Calculated properties

[PBEsol] Mg3Ga2O6 [R3m], -0.8% biaxial strain in the (0001) plane (remark: without LO-TO splitting): highest-frequency Γ mode without LO–TO splitting = 684 cm⁻¹
[HSE12] L12 VRh3, +1.5% uniaxial strain along [111], other dimensions held (remark: without LO-TO splitting): highest-frequency Γ mode without LO–TO splitting = 256 cm⁻¹
[r²SCAN] CaLiSn [I4/mmm], on the lattice of CaLiBi (remark: without LO-TO splitting): highest-frequency Γ mode without LO–TO splitting = 331 cm⁻¹
[HSE06] Ag2PtCuAl2 [C2] (remark: without LO-TO splitting): highest-frequency Γ mode without LO–TO splitting = 442 cm⁻¹
[PBEsol] AlBiO4 [Cmcm] (remark: without LO-TO splitting): highest-frequency Γ mode without LO–TO splitting = 688 cm⁻¹
[HSE06] KNa2TlBrCl3 [Pm], +1.5% biaxial strain in the (001) plane (remark: without LO-TO splitting): highest-frequency Γ mode without LO–TO splitting = 160 cm⁻¹
[PBEsol] Hg2ZnSe2Te [I-4m2] (remark: without LO-TO splitting): highest-frequency Γ mode without LO–TO splitting = 190 cm⁻¹
[r²SCAN] CaTlSbBr2Cl4 [C2] (remark: without LO-TO splitting): highest-frequency Γ mode without LO–TO splitting = 240 cm⁻¹
[SevenNet-0 (machine-learned potential)] Ba2N2H [C2/c], +1% biaxial strain in the (001) plane (remark: without LO-TO splitting): highest-frequency Γ mode without LO–TO splitting = 1330 cm⁻¹
[HSE06+D3] Br2ICl [C2/m], +3% biaxial strain in the (001) plane, other dimensions held (remark: without LO-TO splitting): highest-frequency Γ mode without LO–TO splitting = 277 cm⁻¹
[MACE-MPA-0 (machine-learned potential)] BaSrCa2As2O [I4mm] (remark: without LO-TO splitting): highest-frequency Γ mode without LO–TO splitting = 331 cm⁻¹
[HSE06] ZrAuZn [P63/mmc] (remark: without LO-TO splitting): highest-frequency Γ mode without LO–TO splitting = 249 cm⁻¹
[MACE-MPA-0 (machine-learned potential)] La3C [R-3m] (remark: without LO-TO splitting): highest-frequency Γ mode without LO–TO splitting = 227 cm⁻¹
[PBEsol] Cd3HgSTe3 [P3m1] (remark: without LO-TO splitting): highest-frequency Γ mode without LO–TO splitting = 263 cm⁻¹
[PBEsol] Pd2Ni4ZnCd5 [I4/mmm], at 4.5 GPa (remark: without LO-TO splitting): highest-frequency Γ mode without LO–TO splitting = 250 cm⁻¹
[r²SCAN] ZnTl2Cl2 [I4/mmm] (remark: without LO-TO splitting): highest-frequency Γ mode without LO–TO splitting = 142 cm⁻¹